{"compound": "ordered Mg0.4Cd0.6S0.2Te0.8", "space_group": "Cm, monoclinic", "system": "(010) surface, 6.7 Å film", "method": "r2SCAN meta-GGA", "surface energy σ [J/m2]": 0.4}
{"compound": "Co2B", "space_group": "I4/mcm, tetragonal", "system": "(100) surface, 7.4 Å film", "method": "CHGNet 0.3.0 (machine-learned potential)", "surface energy σ [J/m2]": 2.1}